DFT results

Calculations on Hf2OS (P6_3/mmc) (on the lattice of Hf2CS) with PBEsol yield a density of states N(E) averaged over approximately E_F ± 0.2 eV of 0.783 states/eV per atom.